First-principles data

When B on Si's site with added H near the interface of pseudomorphic Si0.75Ge0.25 on Si(001) (z = 3.4 Å into Si<sub>0.75</sub>Ge<sub>0.25</sub>, with z = 0 at interface 1) is calculated with HSE06 (remark: one site in one model; not checked against measurements), the binding energy (positive if bound) relative to interstitial H 8.3 Å into the Si0.75Ge0.25 (Fermi level at the VBM of Si0.75Ge0.25) is 0.84 eV, the binding energy (positive if bound) relative to interstitial H 8.3 Å into the Si0.75Ge0.25 (Fermi level at mid-gap of Si0.75Ge0.25) is 0.84 eV and the binding energy (positive if bound) relative to interstitial H 8.3 Å into the Si0.75Ge0.25 (Fermi level at the CBM of Si0.75Ge0.25) is -0.06 eV.